First-principles data

Q: What does HISS give for BaRhCoSn2 (P4/nmm, #129) (on the lattice of BaRhIrSn2)?
A: The calculated band gap is 0.00 eV.

Task: estimate the r²SCAN result for ordered Cs0.5Rb0.5VN2 (F-43m, #216).
Answer: formation energy -0.99 eV per atom

Task: estimate the GGA-PBEsol result for NaBiS2 (R3m, #160).
Answer: lowest optical phonon at the zone centre (negative if imaginary) 84.72 cm⁻¹, mean electronic relative permittivity 8.532 and long-wavelength refractive index (mean over directions) 2.921

Q: What does r²SCAN give for Ni5AgIn9 (P31m) (+1% biaxial strain in the (0001) plane)?
A: The lattice constant a is 7.746 Å, the lattice constant c is 5.354 Å, the density is 8.563 g/cm³, the mean distance to the nearest neighbour is 2.647 Å, the shortest distance from In to its first shell of neighbours is 2.630 Å and the longest distance from In to its first shell of neighbours is 3.345 Å.

Q: What does r²SCAN give for Mo2AuSe4 (Fd-3m, #227) (remark: not the ground state)?
A: The formation energy is -0.30 eV per atom.

Q: What does SevenNet-0 (machine-learned potential) give for CsLi2Br3 (P-4m2, #115)?
A: The lowest optical phonon at the zone centre (negative if imaginary) is 42.73 cm⁻¹.

Q: What does rVV10 give for C6H12P2O8 (P-1)?
A: The volume is 10.5 Å³ per atom.

Q: What does HSE give for ordered Mg0.5Cd0.25Zn0.25Te (Cm, #8)?
A: The calculated smallest direct gap is 2.290 eV and the hole mass (harmonic mean over directions) is 0.402 m_e.

Q: What does optPBE-vdW give for Cu4Al3 (R3, #146) (remark: doubtful: it includes the strain energy of another functional's geometry)?
A: The formation energy is -0.11 eV per atom.

Q: What does GGA-PBEsol give for ordered In0.75Ga0.25As (Amm2, #38)?
A: The volume is 28.3 Å³ per atom.

Q: What does LDA give for TiPtAl2 (P2_1/m, #11)?
A: The density of states within about 0.2 eV of the Fermi level is 0.552 states/eV per atom.

Task: estimate the PBEsol+DMFT result for Fe3Al5 (P4/mmm, #123).
Answer: largest lasting moment of a d shell in the paramagnet 0.274 μB, largest instantaneous moment of a d shell 1.632 μB and mass enhancement of the quasiparticles 1.403